Calculated properties

According to PBE0-D3(BJ)/SMD//B3LYP-D4, the oxidation of the Si–H bond in the SiGe cluster model Si(GeH<sub>3</sub>)<sub>2</sub>(SiH<sub>3</sub>)–H by H<sub>2</sub>O<sub>2</sub> in aqueous solution (stepwise oxidative pathway, 1 M etchant, 3 added explicit waters) (remark: this method missed its lab check) has a ΔG of the reactant complex vs. separated reactants (25 °C) of 29.2 kJ/mol, a ΔG of the adduct intermediate with respect to the separate reactants at 25 °C of 101.6 kJ/mol, a ΔG‡ of TS2 measured from the separated reactants at 25 °C (H–O formation with Si–H and O–O scission) of 130.5 kJ/mol and a relative free energy of the product complex (PC) at 25 °C, with the sum of the isolated reactants set to zero of -381.8 kJ/mol.
According to rev-vdW-DF2//r²SCAN+rVV10, the reaction [C5H14NSi]* + Hf(MeCp)2Me(OMe) → Me* + [C5H14NSi]Hf(MeCp)2(OMe)* (Hf(MeCp)2Me(OMe) = methoxo(methyl)bis(methylcyclopentadienyl)hafnium) at a full inhibitor layer of (dimethylamino)trimethylsilane (bound by SiMe3(NMe2) → SiC5H14N* + ½ H2; 1.9 per nm²) on clean Ru(0001) (cell footprint 1.57 nm²) (remark: not checked against measurements; from a constrained structure, not a true saddle) has a transition-state level, with the zero of energy at the separated reactants of 2.04 eV and an activation barrier from the adsorbed state of 2.61 eV.
According to RPBE-D3//r²SCAN+rVV10, ClF<sub>3</sub> adsorbed on germanium (100)-(2×1) terminated with one Cl per dimer atom (coverage 0.78 per nm², reacted: split into Cl (on Ge) and 3 × F (on Ge), 3 Cl-F bonds opened) (remark: not checked against measurements; other products may be lower) has a reactive adsorption energy from the gas (negative if exothermic) of -6.63 eV.
According to r²SCAN+rVV10, As on W's site in 2H-WSe2 in P63/mmc has an unpaired-spin count for q = 0 of 1, an unpaired-spin count for q = -1 of 0.0 and an As local moment for q = 0 (PAW sphere) of 0.01 μB.